{"formula": "cubic AlP", "xc": "GGA-PBEsol", "maximum phonon frequency at Γ (simulation cell) [cm⁻¹]": 435.1}